Simulation summary

Calculations on SiTe2 (P2_1/c, no. 14) (T/K = 600) with r2SCAN+rVV10 yield a 100 × F_cubic/F_harmonic at classical thermal displacements of 26, a four-phonon share of heat-carrying phonon scattering in per cent of 18 and a coherence contribution to lattice thermal conductivity in percent of 13.
Calculations on RhSn2 (I4/mcm) (at 300 K) with r²SCAN yield a 100 × F_cubic/F_harmonic at classical thermal displacements of 20, a four-phonon share of heat-carrying phonon scattering in per cent of 11 and a coherence contribution to lattice thermal conductivity in percent of 7.